Simulation summary

pristine monoclinic HfO2(-111), surface Hf atom (bonded to 6 O, and to Cl of the adsorbate; 1.3 Å below the adsorbate-free surface's top heavy atom; one of 4 alike) beside reacted PCl3 (split into Cl2P (on Hf and O) and Cl (on Hf)), 0.76 nm⁻² coverage by r2SCAN on r2SCAN+rVV10 geometries (remark: other products may be lower) → Bader atomic charge q(Hf) in the electronic ground state 2.63 e, net Bader charge of the core-ionized hafnium atom, core-hole charge included 2.74 e, CLS_max − CLS_min for Hf 4f7/2 over like atoms (initial state) 0.49 eV